With optB86b-vdW on r2SCAN geometries, we obtain for In_Al in Ti2AlN (space group P6_3/mmc, hexagonal) (remark: not checked against measurements) a dissolution energy of In with elemental bulk In and Al as reference states of 0.46 eV.

Calculations on the reaction Ni(EtCp)2(g) + 4 SiH2I2(g) → NiSi2(s) + 2 cyclo[C(CHCH3)CHCHCHCH](g) + 2 SiI4(g) + 5 H2(g) with r2SCAN+rVV10//rev-vdW-DF2 (remark: this method missed its lab check, putting depositions too far uphill) yield an electronic contribution to the reaction energy of 0.74 eV, a Gibbs free energy change at 200 °C for gaseous reactants and products each at 1 bar of -1.67 eV, a Gibbs free energy change at 300 °C for gaseous reactants and products each at 1 bar of -2.08 eV and a Gibbs free energy change at 400 °C for gaseous reactants and products each at 1 bar of -2.51 eV.

With HSE06 on r2SCAN geometries, we obtain for MgZnO2 (Pmc21) with Sn on 6.25% of the Mg sites (1.3×10²¹ cm⁻³) (ordered alloy, periodic array of neutral dopants, at the undoped r2SCAN lattice, no spin-orbit coupling) (remark: not checked against measurements) a doping-induced shift of the lowest VBM-derived level of -0.113 eV, a VBM spectral weight (lowest split component) of 50 %, a shift of the second-lowest VBM sublevel (doped − undoped) of 0.109 eV and a Bloch spectral weight of the second level of the split VBM in order of increasing energy of 39 %.

Calculations on the gas-phase abstraction Mo(PhMe)2 + OH → Mo(cyclo[C(CH2)CHCHCHCHCH])(PhMe) + H2O with ωB97X-D3(BJ) yield a charge on Mo in the first product from Hirshfeld population analysis of 0.39 e, a r_O–H (new bond in product 2) of 0.96 angstrom, a second-product Mayer bond order for the newly created O–H bond of 1.00 and a charge on the oxygen centre in the second product by Hirshfeld partitioning of -0.33 e.

With r2SCAN on HSE06 geometries, we obtain for Fe on Ga's site next to Mg on Ga's site in β-Ga2O3 (space group C2/m) (charge +1, spin 3/2, on the Ga site with 6 O at a mean 2.00 Å and the Ga site with 6 O at a mean 2.00 Å, about C1 symmetry, nucleus: Mg with 6 O at 1.97 to 2.20 Å, part of the defect, 3.08 Å from the atom with the most spin) (remark: the ground state is unsure; the isotropic part lacks core polarization) an isotropic HFCC of magnesium-25 of -0.54 MHz and an anisotropic ²⁵Mg hyperfine coupling constant b (A∥ = a + 2b) of -0.25 MHz.

With CCSD(T)//ωB97X-D3(BJ), we obtain for the gas-phase dissociative electron attachment e⁻ + Fe(allyl)2 → Fe(allyl)⁻ + allyl (remark: not checked against measurements; some of this molecule's thresholds have a large triples correction) a 0 K thermochemical threshold energy of 2.57 eV.

With DFT (PBEsol), we obtain for polar orthorhombic (Pca21) Hf0.5Zr0.5O2 with La on 6.25% of the cation sites and W on 3.12% of the cation sites (σ = 0, single SQS configuration, Zr15Hf14La2WO64) (remark: not checked against measurements) a calculated bandgap energy (counting any defect levels) of 2.60 eV.

With CCSD(T)//ωB97X-D3(BJ), we obtain for the metathesis reaction Co(CH2CHCH2)(CO)3 + AlH(CH3)2 → CoH(CO)3 + Al(CH2CHCH2)(CH3)2 in the gas phase (remark: not checked against measurements; a large T1 diagnostic) an enthalpy change from reactants to products at 298 K of 89.1 kJ/mol.

Calculations on a single lead adatom on the clean (001) face of tetragonal W2N isostructural with β-Mo2N with rev-vdW-DF2 (remark: the same calculation in r2SCAN+rVV10 missed its lab check on barriers; the surface is metastable, as it has a lower form) yield a hopping barrier along the easiest diffusion direction of 0.976 eV.

With hybrid DFT (HSE06), we obtain for the Va_O–Zn_Sn pair in rutile stannic oxide (charge-state-specific ground-state geometry) (remark: the supercell may bias an open shell's anisotropy; not checked against measurements) a strain derivative of the defect formation energy, dE_f/dε, for biaxial tension in the (001) plane, q = +1, EF at the VBM of -39 meV/%, a strain sensitivity of the defect formation energy under [100] uniaxial tensile stress, signed minimum over orientations (q = +1, Fermi level at VBM) of -11 meV/% and a max ∂E_form/∂ε for [100] uniaxial stress, tension positive, maximum taken over orientations, charge state q = +1, εF = VBM of -5 meV/%.

With HSE06 ΔSCF on r2SCAN geometries, we obtain for the amorphous oxide of Ga and Zn in the atomic ratio 5:1 (no defects, quench #3) (remark: such values missed their lab check; a learned potential made the glass) a shift of the average ΔBE (O 1s − Ga 2p) from its value in crystalline β-Ga2O3 of -0.11 eV and a shift in mean XPS binding energy difference (O 1s − Zn 2p), referenced to crystalline ZnO of -0.02 eV.

Calculations on a 5-atom Al nanocluster on β-Si3N4(10-10) whose surface holds 4.5 NH2 and 4.5 NH per nm² (most stable configuration found, no reaction with the surface) with rev-vdW-DF2 (remark: the same calculation in r2SCAN+rVV10 missed its lab check) yield a formation energy per metal atom (reference: bulk metal) of 1.13 eV, an Eb = (E_slab + n E_atom − E_cluster/slab)/n of 2.21 eV and an energy to split into supported clusters of 3 and 2 atoms of 1.66 eV.

With DFT (r2SCAN), we obtain for an In atom (with a share of the trapped electrons; neighbours O at 2.12, 2.14, 2.17 and 2.19 Å; nearest metal In at 3.05 Å; 2.12 Å from the defect) at an O vacancy (charge 0; the missing O was bonded to 2 In and 1 Zn; nearest metals In at 1.2 Å, In at 2.1 Å, Zn at 2.2 Å, Zn at 3.1 Å and In at 3.4 Å) in amorphous oxide of In and Zn in the atomic ratio 5:1 (remark: such values missed their lab check, which had only other elements; a learned potential made the glass) a ¹¹⁵In C_Q of -185 MHz and an asymmetry ηQ of the quadrupole coupling tensor of 0.60.

Calculations on an O atom (bonded to 1 In and 3 Ga; 3.84 Å from the defect) at an O vacancy holding one H (charge +1; as H on metal; the missing O was bonded to 3 In and 1 Ga; nearest metals Ga at 1.9 Å, In at 2.1 Å, In at 2.3 Å, In at 2.7 Å and In at 3.6 Å) in amorphous In-Ga oxide (In:Ga = 1:2) with LAK on r2SCAN geometries (remark: such values missed their lab check; a learned potential made the glass) yield a ¹⁷O quadrupolar coupling constant C_Q of -2.53 MHz.

With r2SCAN with HSE06 band edges, we obtain for Si_As in ordered AlSb0.125As0.875 (space group F-43m, cubic) (ordered alloy, 4b site with 4 Al nearest neighbors at an average distance of 2.48 Å, under the growth conditions most favorable for the defect, Δμ_Si = 0 eV and Δμ_As = -1.25 eV relative to the elemental phases) (remark: not checked against measurements) an E_f(q = -1, EF = E_VBM) of 1.52 eV and a defect formation enthalpy with the Fermi energy at midgap of 0.69 eV.

With r2SCAN+rVV10//rev-vdW-DF2, we obtain for Mo(acac)3 on Mo(110) with 24.0 preadsorbed B atoms per nm² (1.75 nm² cell, acac: acetylacetonate) (remark: the same calculation in rev-vdW-DF2 missed its lab check on clean surfaces; the search may have missed a lower arrangement of the layer) a chemisorption or physisorption energy (negative if bound) of -1.91 eV.